DFT results

GaP (F-43m) with 6.25% of the P atoms replaced by S (1.5×10²¹ cm⁻³) (periodic dopant array, charge state q = 0, cell fixed to the undoped r2SCAN lattice, local symmetry -43m) was studied in r2SCAN (remark: not checked against measurements), where its interatomic distance from S averaged over its first nearest neighbors (1NN) equals 2.445 Å, its deviation of the sulfur position from the ideal site equals 0.00 Å and its mean undoped-host bond length at the substitution site equals 2.361 Å.